Simulation summary

CO adsorbed on Si-terminated PtSi(011) (axes b < a < c) precovered with 5.1 Cl per nm², 1.58 nm² cell; rev-vdW-DF2; shortest adsorbate-to-substrate C–Pt bond distance: 1.96 Å; r(C–O) within the adsorbate: 1.14 Å